crystal, space group, functional, result
HgPt₃Te₂, R-3m, r²SCAN+rVV10, mass density 11.21 g/cc; cohesive energy Ec 4.06 eV/atom; density of states at the Fermi energy 0.654 per eV per atom
Na₃InO₂F₂, R-3m, DFT-r2SCAN, mass density 4.31 g/cc; decomposition energy (negative if stable) 0 meV/atom; cohesive energy Ec 4.05 eV/atom
CuSi2P3, Cc, DFT-r2SCAN, net magnetization 0.00 μB/atom
Ni2TaAl, Fm-3m, DFT-r2SCAN, mean atomic volume 13.1 Å³/atom
ordered Mg₃.₅Hg₀.₅Ta₂O₉, P3, DFT-HSE06, calculated bandgap energy 4.72 eV
Li₂MgPb, Fm-3m, DFT-PBEsol, electrical resistivity at 300 K 18.2 μΩ cm
antiperovskite Nd₃AlN, -, r²SCAN+rVV10, mass density 6.38 g/cc; decomposition energy (negative if stable) -59 meV/atom; density of states at the Fermi energy 0.36 per eV per atom
YSeCl, Pmmn, vdW-DF-cx, formation energy from the elements -2.17 eV/atom